Relaxed structures from a DFT study of Cr on Al's site in AlAs (F-43m)

They can include metastable forms and reference structures, such as a clean host or a free molecule. Learned potentials proposed many of the starting structures, and made any amorphous part.

A periodic cell (Al107As108Cr, net moment 3 μB), relaxed in HSE06:
216
Lattice="0 0 17.0359 0 17.0361 0 -17.0361 0 0" pbc="T T T"
Cr -16.913 0.001 0.001
Al -11.372 0 -0.001
Al -5.673 0 0
Al -14.212 2.846 0.022
Al -8.521 2.836 0.001
Al -2.818 2.833 0.015
Al -11.355 5.68 0.002
Al -5.675 5.672 0.002
Al -0.002 5.684 0.005
Al -14.195 8.518 0
Al -8.513 8.518 -0.001
Al -2.842 8.518 -0.001
As -9.945 1.418 1.417
As -4.256 1.422 1.422
As -12.775 4.266 1.426
As -7.1 4.257 1.42
As -1.422 4.276 1.434
As -15.615 7.102 1.422
As -9.935 7.101 1.42
As -4.265 7.103 1.42
As -12.776 9.939 1.418
As -7.098 9.947 1.417
As -1.421 9.937 1.418
As -15.618 12.774 1.413
As -9.945 12.785 1.417
As -4.247 12.788 1.411
As -12.809 15.626 1.41
As -7.097 15.619 1.417
As -1.396 15.646 1.389
As -15.653 1.504 1.503
Al -14.213 0.023 2.845
Al -8.521 0.001 2.835
Al -2.818 0.016 2.832
Al -11.357 2.842 2.841
Al -5.679 2.841 2.84
Al -14.194 5.688 2.846
Al -8.517 5.68 2.84
Al -2.848 5.69 2.845
Al -11.354 8.523 2.839
Al -5.683 8.525 2.838
Al -0.002 8.52 2.84
Al -14.198 11.358 2.836
Al -8.52 11.367 2.835
Al -2.838 11.362 2.834
Al -17.027 14.208 2.827
Al -11.376 14.207 2.828
Al -5.67 14.203 2.832
Al -0.01 2.906 2.905
As -1.417 12.787 4.248
As -4.247 15.625 4.248
As -12.775 1.426 4.265
As -7.1 1.42 4.256
As -1.422 1.434 4.275
As -15.608 4.302 4.301
As -9.936 4.261 4.26
As -4.263 4.262 4.262
As -12.771 7.106 4.261
As -7.099 7.102 4.259
As -1.423 7.105 4.263
As -15.616 9.94 4.257
As -9.935 9.944 4.256
As -4.26 9.944 4.255
As -12.781 12.78 4.255
As -7.094 12.784 4.251
As -15.618 15.623 4.262
As -9.945 15.618 4.251
Al -11.356 0.002 5.679
Al -5.675 0.003 5.671
Al -0.002 0.006 5.683
Al -14.194 2.846 5.688
Al -8.517 2.84 5.68
Al -2.848 2.845 5.689
Al -11.355 5.681 5.68
Al -5.681 5.682 5.681
Al -0.005 5.703 5.702
Al -14.195 8.523 5.679
Al -8.518 8.521 5.678
Al -2.844 8.524 5.678
Al -11.357 11.362 5.674
Al -5.681 11.362 5.674
Al 0.001 11.363 5.673
Al -14.198 14.2 5.677
Al -8.52 14.201 5.669
Al -2.838 14.202 5.673
As -15.615 1.423 7.101
As -9.935 1.42 7.1
As -4.266 1.421 7.103
As -12.771 4.262 7.105
As -7.099 4.26 7.101
As -1.423 4.264 7.105
As -15.612 7.11 7.109
As -9.935 7.1 7.099
As -4.259 7.1 7.099
As -12.773 9.94 7.095
As -7.097 9.94 7.096
As -1.42 9.942 7.094
As -15.616 12.779 7.096
As -9.935 12.779 7.092
As -4.26 12.78 7.091
As -12.776 15.618 7.097
As -7.098 15.619 7.089
As -1.421 15.618 7.099
Al -14.195 0 8.517
Al -8.513 0 8.517
Al -2.842 0 8.517
Al -11.354 2.839 8.522
Al -5.683 2.839 8.524
Al -0.002 2.841 8.519
Al -14.195 5.68 8.522
Al -8.519 5.678 8.52
Al -2.844 5.679 8.523
Al -11.357 8.518 8.517
Al -5.681 8.518 8.517
Al -0.004 8.518 8.517
Al -14.195 11.357 8.513
Al -8.519 11.358 8.514
Al -2.844 11.357 8.511
Al -11.354 14.197 8.513
Al -5.683 14.197 8.51
Al -0.002 14.195 8.515
As -12.776 1.419 9.938
As -7.098 1.418 9.946
As -1.421 1.418 9.936
As -15.616 4.258 9.939
As -9.935 4.257 9.943
As -4.26 4.256 9.944
As -12.773 7.096 9.94
As -7.097 7.097 9.939
As -1.42 7.095 9.941
As -15.612 9.927 9.926
As -9.935 9.937 9.936
As -4.26 9.936 9.936
As -12.771 12.775 9.93
As -7.099 12.777 9.934
As -1.423 12.772 9.93
As -15.615 15.614 9.933
As -9.935 15.616 9.935
As -4.266 15.616 9.932
Al -0.006 11.334 11.333
Al -14.195 14.19 11.347
Al -2.848 14.191 11.345
Al -14.197 2.836 11.358
Al -8.52 2.836 11.366
Al -2.837 2.835 11.361
Al -11.357 5.675 11.361
Al -5.681 5.675 11.361
Al 0.001 5.673 11.362
Al -14.195 8.514 11.356
Al -8.519 8.515 11.357
Al -2.844 8.512 11.357
Al -11.355 11.356 11.355
Al -5.681 11.355 11.354
Al -8.517 14.196 11.355
Al -11.356 17.034 11.356
Al -5.675 17.034 11.363
Al -0.002 17.031 11.352
As -15.608 12.735 12.734
As -15.618 1.414 12.773
As -9.945 1.418 12.784
As -4.247 1.411 12.787
As -1.417 4.249 12.787
As -12.781 4.256 12.78
As -7.094 4.252 12.784
As -15.616 7.097 12.778
As -9.935 7.093 12.779
As -4.26 7.092 12.78
As -12.771 9.931 12.774
As -7.099 9.935 12.776
As -1.423 9.931 12.772
As -9.936 12.776 12.775
As -4.263 12.774 12.773
As -12.776 15.61 12.77
As -7.1 15.616 12.778
As -1.422 15.602 12.759
Al -0.011 14.131 14.13
Al -8.521 -0.001 14.2
Al -17.026 2.828 14.208
Al -11.375 2.829 14.207
Al -5.67 2.833 14.203
Al -14.197 5.678 14.199
Al -8.52 5.669 14.2
Al -2.838 5.674 14.201
Al -11.354 8.514 14.196
Al -5.683 8.511 14.196
Al -0.002 8.516 14.195
Al -14.195 11.348 14.189
Al -2.848 11.346 14.19
Al -8.517 11.356 14.195
Al -11.357 14.194 14.194
Al -5.679 14.195 14.195
Al -14.213 17.014 14.19
Al -2.818 17.02 14.202
As -15.655 15.534 15.533
As -12.809 1.411 15.625
As -7.097 1.417 15.618
As -1.395 1.39 15.645
As -4.246 4.248 15.624
As -15.618 4.263 15.622
As -9.945 4.251 15.618
As -12.776 7.098 15.617
As -7.098 7.09 15.618
As -1.421 7.099 15.617
As -15.615 9.934 15.613
As -9.935 9.935 15.615
As -4.266 9.933 15.615
As -12.776 12.771 15.609
As -7.1 12.779 15.615
As -1.422 12.76 15.601
As -9.945 15.618 15.618
As -4.257 15.614 15.613
Al -11.356 11.356 17.033
Al -5.675 11.364 17.033
Al -0.002 11.353 17.03
Al -14.214 14.191 17.013
Al -8.521 14.2 17.034
Al -2.818 14.203 17.019
